We ran DFT-HSE06 on TaRu2P2 (P-3m1) (remark: doubtful: it includes the strain energy of another functional's geometry) and found that its enthalpy of formation is -0.73 eV/atom.
When GePb5C5Sn (Pmm2) is calculated with DFT-PBEsol, the enthalpy of formation is 1.22 eV/atom.
We ran SCAN on Ca2LaScCu2Se6 (Pm) (remark: doubtful: it includes the strain energy of another functional's geometry) and found that its enthalpy of formation is -1.64 eV/atom.
We ran PBEsol+D3(BJ) on C4F4S3 (P-1) and found that its enthalpy of formation is -0.47 eV/atom.
When ReNi4 (I4/m) is calculated with r²SCAN+rVV10, the enthalpy of formation is -0.03 eV/atom.
When RuCo4Al5 (P4/mmm) is calculated with DFT-HSE06, the enthalpy of formation is -0.54 eV/atom.
We ran DFT-PBEsol on NiCoAl2 (P4/mmm) and found that its enthalpy of formation is -0.64 eV/atom.
We ran rev-vdW-DF2 on MnPb3O8 (R-3m) and found that its enthalpy of formation is -1.04 eV/atom.
We ran DFT-PBEsol on Ta3Nb4 (I4/mmm) and found that its enthalpy of formation is 0.00 eV/atom.
We ran DFT (LDA) on Nb2WIrO8 (Imm2) (remark: doubtful: it includes the strain energy of another functional's geometry) and found that its enthalpy of formation is -2.37 eV/atom.
When GaSeS (P-1) is calculated with rVV10, the enthalpy of formation is -0.50 eV/atom.
When UTi2 (Fd-3m) is calculated with DFT-PBEsol, the enthalpy of formation is 0.34 eV/atom.
We ran AM05 on Mo3Co2NiSi3 (P3m1) (remark: doubtful: it includes the strain energy of another functional's geometry) and found that its enthalpy of formation is -0.03 eV/atom.
When AuAlGeSe4 (I-4) is calculated with DFT-PBEsol, the enthalpy of formation is -0.38 eV/atom.
When Sc5PdZn4 (P4/mmm) is calculated with DFT-HSE06 (remark: doubtful: it includes the strain energy of another functional's geometry), the enthalpy of formation is -0.53 eV/atom.
We ran PET-OMAD-S (machine-learned potential) on CsAuBr2I (I4/mmm) and found that its enthalpy of formation is -0.93 eV/atom.
We ran DFT-PBEsol on MnPt3 (P63/mmc) and found that its enthalpy of formation is -0.24 eV/atom.
We ran DFT-PBEsol on ordered In1.5Al1.5N2As (P3m1) and found that its enthalpy of formation is -0.28 eV/atom.
When Ba3HfZr2Sb6 (C2/m) is calculated with DFT-HSE06, the enthalpy of formation is -0.95 eV/atom.
When Li2MgSnS4 (I-4) is calculated with DFT (LDA), the enthalpy of formation is -1.16 eV/atom.
We ran DFT-PBEsol on Fe2Au6Ag (C2/m) and found that its enthalpy of formation is 0.12 eV/atom.
When Nb6Ga2C (I4/mmm) is calculated with BLYP (remark: doubtful: it includes the strain energy of another functional's geometry), the enthalpy of formation is -0.11 eV/atom.
We ran DFT-r2SCAN on La3AsS3 (P21/m) and found that its enthalpy of formation is -2.28 eV/atom.
When MgAl2TiO6 (P-3m1) is calculated with DFT-r2SCAN, the enthalpy of formation is -3.16 eV/atom.
When BaZrSn2O7 (C2) is calculated with DFT-r2SCAN, the enthalpy of formation is -2.49 eV/atom.
When NaCl-type mercuric oxide (I4/mmm starting geometry) is calculated with DFT-r2SCAN, the enthalpy of formation is -0.24 eV/atom. Measurements on HgO (montroydite, Pnma) find a formation enthalpy of -21.71 kcal/mol, or -0.4707 eV/atom (red form).
When Pb5HgSSe5 (R3) is calculated with DFT-PBEsol, the enthalpy of formation is -0.36 eV/atom.
We ran PET-OMat-S (machine-learned potential) on Ta2W3Nb2 (R-3m) and found that its enthalpy of formation is -0.04 eV/atom.
We ran rVV10 on C6H12N4O8Sn (P-1) and found that its enthalpy of formation is -0.33 eV/atom.
We ran DFT (LDA) on Ag6SbNbS8 (P-4m2) (remark: doubtful: it includes the strain energy of another functional's geometry) and found that its enthalpy of formation is -0.16 eV/atom.
When VRh (Pmma) is calculated with DFT-r2SCAN, the enthalpy of formation is -0.37 eV/atom.
We ran SevenNet-l3i5 (machine-learned potential) on ordered Pb3Si0.5Ge0.5O (P4/mmm) and found that its enthalpy of formation is -0.06 eV/atom.